First-principles data

formula  space group  case  theory  result
rhombohedral AgMnF₃  R3̄c  start: HSE06  DFT (HSE06)  bandgap of the HSE06 calculation used as input to G0W0 2.76 eV
trigonal Ag₂PdCl₆  P3̄1m  -  r2SCAN  electronic part of the relative permittivity at the r²SCAN level 15.29
monoclinic TiOsP₂  P2₁/m  -  r2SCAN+rVV10  theoretical band gap E_g 0.00 eV
orthorhombic GeSeS  Pmm2  -  r2SCAN+rVV10  net spin moment 0.00 Bohr magnetons per atom